* transition state of the gas-phase protolysis Pt(CH3)2Cp(OH) + H2O → Pt(CH3)Cp(OH)2 + CH4, singlet-state reaction: ωB97X-D3(BJ) Pt···C separation in the bond undergoing cleavage 2.25 angstrom, Mayer bond order for the Pt-C bond being cleaved 0.54, H···O separation in the bond undergoing cleavage 1.41 angstrom, Mayer bond order for the H-O bond being cleaved 0.32, r(Pt–O) for the bond being formed 2.12 angstrom, Mayer bond order (MBO) of the Pt–O bond being formed 0.47
* gas-phase insertion Pt(MeCp)(CH3)3 + GeH2 → Pt(GeH2CH3)(MeCp)(CH3)2: ωB97X-D3(BJ) first reactant's reacting Pt–C bond length 2.05 angstrom, MBO(Pt–C) for the reacting bond in the first reactant 0.95, q$_{Hirshfeld}$(Pt) in the first reactant 0.49 e